At the r²SCAN level, a Ni$_3$Cu$_7$(010) slab (C2/m, monoclinic) (7.1 Å film) shows a calculated band-gap energy of 0.00 eV.